DFT (LDA) gives Bi substituting for Ni in MnNiF4 [Cmmm] (1 in 4) (remark: doubtful: it includes the strain energy of another functional's geometry) a substitutional energy of 0.19 eV.
DFT (r2SCAN) gives a cadmium substitutional on lithium (CdLi) in orthorhombic Ag2Cl4LiNa [Pmm2, #25] (1 in 4) a substitutional energy of 3.18 eV.
DFT-PBE predicts that a molybdenum substitutional on iron (MoFe) (site 1 of 2) in monoclinic B4CoFe2Ni [Pm, #6] (1 in 8) has a substitutional energy of 0.66 eV.
revPBE predicts that a gallium substitutional on aluminum (GaAl) in cubic Al3Co [Pm-3m, #221] (1 in 24) (remark: doubtful: it includes the strain energy of another functional's geometry) has a substitutional energy of 0.41 eV.